First-principles data

Within r2SCAN+rVV10, tetragonal H1 Na4 P4 Pd2 (P4/mnc) is found to have a net magnetic moment μ of 0.00 Bohr magnetons per atom.
orthorhombic Bi1 Ge1 Te3 (Cmc2₁) was studied in optB86b-vdW, where its net magnetic moment μ equals 0.00 Bohr magnetons per atom.
Within DFT (r2SCAN), monoclinic N7 Sc5 Ti4 (Cm) is found to have a net magnetic moment μ of 0.00 Bohr magnetons per atom.
Within hybrid DFT (HSE06), BaPbCo2Fe2F12 (Cc) is found to have a net magnetic moment μ of 0.11 Bohr magnetons per atom.
tetragonal Co1 Mn4 Pb2 (I4/mcm) was studied in DFT (r2SCAN), where its net magnetic moment μ equals 2.43 Bohr magnetons per atom.
tetragonal Ge1 Ni12 Sb3 (P4/mmm) was studied in DFT (r2SCAN), where its net magnetic moment μ equals 0.00 Bohr magnetons per atom.
Within hybrid DFT (HSE06), monoclinic Al17 Li1 Te32 Zn6 (P2) is found to have a net magnetic moment μ of 0.00 Bohr magnetons per atom.
trigonal B18 F2 Mg6 Sc15 (P31m) was studied in DFT (r2SCAN) (remark: the magnetic order is undecided), where its net magnetic moment μ equals 0.06 Bohr magnetons per atom.
Within DFT (r2SCAN), monoclinic Hf1 O3 Tl2 (P2₁/m) is found to have a net magnetic moment μ of 0.00 Bohr magnetons per atom.
Within DFT (r2SCAN), NaNbN2 (P3121) is found to have a net magnetic moment μ of 0.00 Bohr magnetons per atom.
Within r2SCAN+D4, trigonal Bi7 Te5 (P3̄m1) is found to have a net magnetic moment μ of 0.00 Bohr magnetons per atom.
Within DFT-PBEsol, LuAuAl2 (P4/mmm) is found to have a net magnetic moment μ of 0.00 Bohr magnetons per atom.
Within DFT (r2SCAN), Zr2TiAl3 (R-3m) is found to have a net magnetic moment μ of 0.00 Bohr magnetons per atom.
hexagonal Co1 H2 Ni1 Th1 (P6₃/mmc) was studied in DFT (r2SCAN), where its net magnetic moment μ equals 0.00 Bohr magnetons per atom.
Within r2SCAN+U, rhombohedral Mg1 Ni1 O6 Y2 (R3̄) is found to have a net magnetic moment μ of 0.00 Bohr magnetons per atom.
Within r2SCAN+rVV10, monoclinic As16 Bi31 Cl1 Mo1 S31 (Pm) (remark: the magnetic order is undecided) is found to have a net magnetic moment μ of 0.05 Bohr magnetons per atom.